Calculated properties

With r2SCAN with HSE06 band edges, we obtain for Mn on Ti's site in Pb2ZrTiO6 in R3m (remark: a charge may not be stable; less sure for a partly filled d or f shell; the host's gap is unsure; this method missed its lab check) an ε(-/0) − Ev of 2.21 eV and an Ec − ε(-/0) of 1.67 eV.
With G0W0 from r2SCAN + r2SCAN relaxation energies, we obtain for a P-for-Zn substitution in cubic zinc(II) sulfide (remark: a charge may not be stable; the host's gap may be too narrow; not converged with the cell's size; not checked against measurements) an ε(2-/-) − Ev of 3.56 eV.
Calculations on the As interstitial in alpha-stannous oxide in #129 with DD-RSH-CAM (remark: an unsure finite-size correction; a lower state may be missing; the host's gap may be too wide; this method missed its lab check) yield an ε(-/0) − Ev of 0.21 eV.
With HSE06 on r2SCAN geometries, we obtain for an interstitial Pb impurity in hydrogenated silicon nitride dielectric (amorphous SiN:H, [H] = 20 at.%) (mean over cells' lowest sites) (remark: not checked against measurements; the glass is a bond-switching model; the guest binds to a flaw of the glass in some cells) an ε(2+/4+) − Ev of 0.35 eV and an ε(0/2+) − Ev of 2.34 eV.
Calculations on an additional rhodium atom in the amorphous HfAl₂O₅ matrix (mean over cells' lowest sites) with HSE06 on r2SCAN geometries (remark: not checked against measurements; a learned potential made the glass) yield an ε(2+/3+) − Ev of 1.82 eV, an ε(+/2+) − Ev of 2.39 eV, an ε(0/+) − Ev of 3.75 eV and an ε(-/0) − Ev of 4.04 eV.
With r2SCAN+rVV10 with HSE06 band edges, we obtain for the Co interstitial in stibnite antimony(III) sulfide in #62 (remark: a lower state may be missing; less sure for a partly filled d or f shell) an ε(+/2+) − Ev of 0.89 eV, an Ec − ε(+/2+) of 0.94 eV, an ε(3-/+) − Ev of 1.33 eV and an Ec − ε(3-/+) of 0.50 eV.
With DD-PBE0 on r2SCAN geometries, we obtain for an additional rhodium atom in the amorphous CaMgSi₂O₆ matrix (mean over cells' lowest sites) (remark: not checked against measurements; a learned potential made the glass) an ε(2+/3+) − Ev of 2.99 eV, an ε(+/2+) − Ev of 4.06 eV, an ε(0/+) − Ev of 4.98 eV and an ε(-/0) − Ev of 5.06 eV.
With DD-PBE0 on r2SCAN geometries, we obtain for an additional cobalt atom in the amorphous TiSi₂O₆ matrix (mean over cells' lowest sites) (remark: not checked against measurements; a learned potential made the glass) an ε(2+/3+) − Ev of 1.33 eV.
Calculations on a N-for-O substitution in rutile germanium oxide in #136 (net spin 0 μB at charge +3 and 1 μB at charge +2) with DD-r2SCAN (remark: it has rearranged away from the named sites; one charge is never the lowest (negative U); the same atoms are lower as another defect) yield an ε(2+/3+) − Ev of 1.04 eV and an Ec − ε(2+/3+) of 3.96 eV.
Calculations on the Zn-Zn pair (Zn_Al–Zn_Al) in α-aluminium oxide (in its lowest form at each charge) with DD-r2SCAN (remark: its two charges lie on unlike sites or axes; not checked against measurements) yield an ε(-/0) − Ev of 2.02 eV, a shift per unit pressure of the (0/-1) defect level measured from the valence band edge, ET − EV of -4 meV/GPa and a pressure derivative of the (0/-1) level depth below the conduction-band minimum of 54 meV/GPa.
With DD-r2SCAN, we obtain for a Co-for-Mg substitution in periclase (magnesia) (net spin 2 μB at charge +1 and 3 μB at charge 0, in a metastable form at charge +1) (remark: a lower electronic state was found) an ε(0/+) − Ev of 1.97 eV and an Ec − ε(0/+) of 6.66 eV.
With DD-PBE0 on r2SCAN geometries, we obtain for an added cobalt atom in densified amorphous SiO₂ (mean over cells' lowest sites) (remark: not checked against measurements; the glass is a bond-switching model) an ε(+/2+) − Ev of 5.15 eV, an ε(0/+) − Ev of 6.25 eV and an ε(-/0) − Ev of 8.02 eV.